Computed values

Within r2SCAN ΔSCF on r2SCAN+rVV10 geometries, a C atom (bonded to 3 H and Al; one of 3 alike) of intact adsorbed AlMe3 on TiN(111), with a full layer of NH in the places of the next N (coverage 1.08 per nm²) (remark: not checked against measurements; an idealized termination) is found to have an initial-state part of the C 1s shift (relative to C bonded to 3 H and Al in gaseous AlMe3, after adding the adsorbate-free surface's work function) of -1.70 eV. Within r2SCAN ΔSCF on r2SCAN+rVV10 geometries, a C atom (bonded to H and 2 C; one of 3 alike) of intact adsorbed pyridine on amorphous Si3N4 with surface densities of 4.3 F per nm² and 4.3 NH per nm² (at a coverage of 0.86/nm²) (remark: not checked against measurements; one small patch, and a learned potential made the glass; the surface is metastable, as it has a lower form) is found to have an initial-state part of the C 1s shift (relative to C bonded to H and 2 C in gaseous pyridine, a mean over 3 such atoms) of 1.61 eV. A C atom (in C12H31MoN4, which has no bond to the surface; bonded to N and 3 C; one of 2 alike) of reacted Mo(NtBu)2(NMe2)2 (turned into C12H31MoN4 (with H from the slab, with no bond to the surface)) on Ru(0001), with a full layer of H in fcc hollows (coverage 0.63 per nm²) was studied in r2SCAN ΔSCF on r2SCAN+rVV10 geometries (remark: not checked against measurements; other products may be lower), where its initial-state part of the C 1s shift (relative to C bonded to N and 3 C in gaseous Mo(NtBu)2(NMe2)2, after adding the adsorbate-free surface's work function) equals 1.86 eV. A C atom (bonded to O and 2 C) of intact adsorbed hexafluoroacetylacetone (enol) on bare MgO(100) surface (at a coverage of 0.71/nm²) was studied in r2SCAN ΔSCF on r2SCAN+rVV10 geometries (remark: not checked against measurements; at best metastable, as a reacted form is lower; a bond of the surface opens), where its initial-state part of the C 1s shift (relative to C bonded to O and 2 C in gaseous Hhfac, 1.31, 1.36 and 1.52 Å from its heavy neighbours) equals -2.15 eV.